DFT results

Pca2_1 ZrO2:(Gd,Ge) with 12.5% Gd and 6.25% Ge on the cation sublattice and 3.12% charge-compensating V_O on the O sublattice, fully relaxed, one Zr26Gd4Ge2O62 special quasirandom structure (SQS), single-domain, x_1 along the long axis and x_3 along P, with P referenced to fluorite | r²SCAN+rVV10 (remark: not checked against measurements; the polar phase is strongly distorted) | elastic modulus C11 297 GPa | elastic modulus C22 363 GPa | elastic modulus C33 346 GPa | elastic modulus C23 118 GPa | elastic modulus C13 99 GPa | elastic modulus C12 119 GPa